Computed values

transition-state theory on r²SCAN+rVV10 run on disordered RuO₂ layer on Ru(0001), with 3.8 OH per nm² (a model of ruthenium's native oxide), reaction [C4H9S]* + Ru(tmm)(CO)3 → [C4H9S]Ru(tmm)(CO)2* + CO (Ru(tmm)(CO)3 = tricarbonyl(trimethylenemethane)ruthenium) at a full inhibitor layer of butanethiol (bound by BuSH + OH* → C4H9S* + H2O; 3.8 per nm²), less one molecule per cell,, cell footprint 1.57 nm², gas pressure set to 10 Pa (remark: not checked against measurements; one patch of a glass that a learned potential made; the reference layer relaxed to a lower form; with estimated vibrations) finished: −k_B d ln k_des/d(1/T) of the gaseous product at 250 °C = 0.26 eV, base-10 logarithm of the Arrhenius A factor for release of the gaseous product from the surface, in s⁻¹, at 250 °C = 14.6, log10 of the rate coefficient for desorption of the gaseous product in s⁻¹ at 250 °C = 12.1